DFT results

According to DFT (PBE), a (100) film of CrO2 (about 9 Å thick, with Se for the outermost O) has an average DOS within approximately ±0.2 eV of the Fermi level of 0.404 states/eV per atom, a DOS spin polarization near EF of 78.04 % and a largest local magnetic moment (spin contribution) of 1.881 μ_B.